Simulation summary

According to scalar-relativistic Hartree-Fock, a neutral He atom interacting with a neutral Xe atom in vacuum (head-on approach along the lowest potential curve found, at the stated c.m. energy) (remark: the same calculation in r2SCAN missed its lab check on noble gases' repulsion below 80 eV) has a minimum internuclear distance at a collision energy of 1000 eV of 0.2932 Å and a minimum internuclear distance at a collision energy of 3000 eV of 0.1685 Å. According to r2SCAN-D4//ωB97X-D3(BJ), dissociative electron attachment to gas-phase InH(NH3) yielding H⁻ and In(NH3) (remark: not checked against measurements) has a 0 K thermochemical threshold energy of 1.83 eV.